{"compound": "La4IrTeS2", "space_group": "P2/m", "method": "r²SCAN+rVV10", "minimum lanthanum–iridium bond distance d_min [Å]": 2.87, "minimum lanthanum–sulfur bond distance d_min [Å]": 2.90, "minimum lanthanum–tellurium bond distance d_min [Å]": 3.15}
{"compound": "Ba2TbOsO6", "space_group": "Fm-3m", "method": "r2SCAN", "minimum osmium–oxygen bond distance d_min [Å]": 1.96, "minimum terbium–oxygen bond distance d_min [Å]": 2.23, "minimum barium–oxygen bond distance d_min [Å]": 2.97}
{"compound": "Eu5Pt4", "space_group": "Pnma", "method": "r2SCAN", "dNN(Pt–Pt) [Å]": 2.74, "minimum europium–platinum bond distance d_min [Å]": 2.92}
{"compound": "PaPu4S5", "space_group": "P-1", "method": "r2SCAN", "minimum protactinium–sulfur bond distance d_min [Å]": 2.78, "minimum plutonium–sulfur bond distance d_min [Å]": 2.80}